Calculated properties

We ran r²SCAN on Cu3TaTeSe2S in Cm (remark: signs depend on the cell's orientation) and found that its piezoelectric stress coefficient (e11) is 0.08 C/m², its piezoelectric stress coefficient (e12) is 0.02 C/m², its piezoelectric stress coefficient (e13) is 0.06 C/m², its piezoelectric stress coefficient (e15) is -0.10 C/m², its piezoelectric stress coefficient (e24) is 0.11 C/m² and its piezoelectric stress coefficient (e26) is -0.02 C/m².
We ran r²SCAN on tetragonal MgZrWO₆ in P4₂nm (remark: signs depend on the cell's orientation) and found that its piezoelectric stress coefficient (e15) is -0.31 C/m², its piezoelectric stress coefficient (e31) is -0.14 C/m² and its piezoelectric stress coefficient (e33) is -0.29 C/m².
We ran r2SCAN+rVV10 and PBEsol+U on AgMnInTe3 in Cm (remark: signs depend on the cell's orientation) and found that its piezoelectric stress coefficient (e11) is -0.09 C/m², its piezoelectric stress coefficient (e12) is 0.00 C/m², its piezoelectric stress coefficient (e13) is 0.02 C/m², its piezoelectric stress coefficient (e15) is 0.06 C/m², its piezoelectric stress coefficient (e24) is -0.02 C/m² and its piezoelectric stress coefficient (e26) is 0.01 C/m².
When CuCoAs2O7 in P1 is calculated with r2SCAN+U and HSE06 (remark: signs depend on the cell's orientation), the piezoelectric stress coefficient (e31) is -0.19 C/m², the piezoelectric stress coefficient (e32) is -0.12 C/m², the piezoelectric stress coefficient (e33) is 0.00 C/m², the piezoelectric stress coefficient (e34) is 0.19 C/m², the piezoelectric stress coefficient (e35) is -0.16 C/m² and the piezoelectric stress coefficient (e36) is -0.16 C/m².
When tetragonal AZTS in I4̄2m is calculated with r²SCAN (remark: signs depend on the cell's orientation), the piezoelectric stress coefficient (e14) is 0.25 C/m² and the piezoelectric stress coefficient (e36) is 0.20 C/m².
When orthorhombic ordered Mg₀.₅Cd₀.₅S in Pna2₁ is calculated with r²SCAN (remark: signs depend on the cell's orientation), the piezoelectric stress coefficient (e15) is -0.20 C/m², the piezoelectric stress coefficient (e24) is -0.20 C/m², the piezoelectric stress coefficient (e31) is -0.25 C/m², the piezoelectric stress coefficient (e32) is -0.24 C/m² and the piezoelectric stress coefficient (e33) is 0.49 C/m².
We ran r2SCAN+rVV10 and r2SCAN on Cu2MgSiTe3S in Cm (remark: signs depend on the cell's orientation) and found that its piezoelectric stress coefficient (e11) is -0.05 C/m², its piezoelectric stress coefficient (e12) is 0.00 C/m², its piezoelectric stress coefficient (e13) is 0.00 C/m², its piezoelectric stress coefficient (e15) is -0.02 C/m², its piezoelectric stress coefficient (e24) is 0.13 C/m² and its piezoelectric stress coefficient (e26) is 0.06 C/m².
We ran r2SCAN+rVV10 and r2SCAN on monoclinic ordered Sn₀.₇₅Ge₀.₂₅Se in Pm (remark: signs depend on the cell's orientation) and found that its piezoelectric stress coefficient (e31) is -0.15 C/m², its piezoelectric stress coefficient (e32) is -0.16 C/m², its piezoelectric stress coefficient (e33) is -0.40 C/m² and its piezoelectric stress coefficient (e35) is -0.05 C/m².
We ran r2SCAN+rVV10 and r2SCAN on orthorhombic Ag₂SiSe₃ in Cmc2₁ (remark: signs depend on the cell's orientation) and found that its piezoelectric stress coefficient (e15) is -0.15 C/m², its piezoelectric stress coefficient (e24) is -0.17 C/m², its piezoelectric stress coefficient (e31) is -0.25 C/m², its piezoelectric stress coefficient (e32) is -0.16 C/m² and its piezoelectric stress coefficient (e33) is -0.16 C/m².
When ZnIn2TeSe3 in P1 is calculated with r2SCAN+rVV10 and r2SCAN (remark: signs depend on the cell's orientation), the piezoelectric stress coefficient (e11) is 0.03 C/m², the piezoelectric stress coefficient (e12) is 0.01 C/m², the piezoelectric stress coefficient (e13) is 0.00 C/m², the piezoelectric stress coefficient (e14) is -0.15 C/m², the piezoelectric stress coefficient (e15) is 0.03 C/m² and the piezoelectric stress coefficient (e16) is 0.01 C/m².
We ran r2SCAN+U and HSE06 on trigonal nickel tantalate in P321 (remark: signs depend on the cell's orientation) and found that its piezoelectric stress coefficient (e11) is 0.06 C/m² and its piezoelectric stress coefficient (e14) is 0.82 C/m².
When orthorhombic CaAg₂SnSe₄ in I222 is calculated with r2SCAN+rVV10 and r2SCAN (remark: signs depend on the cell's orientation), the piezoelectric stress coefficient (e14) is -0.40 C/m², the piezoelectric stress coefficient (e25) is -0.13 C/m² and the piezoelectric stress coefficient (e36) is -0.80 C/m².